* AsH₃ adsorbed on the clean Mo(110) surface, coverage 0.89 per nm², intact: r2SCAN+rVV10 (remark: at best metastable, as a reacted form is lower in r2SCAN+rVV10) shortest As-Mo bond length between adsorbate and surface 2.59 Å, largest change in d(As–H) from the free to the adsorbed molecule -0.004 Å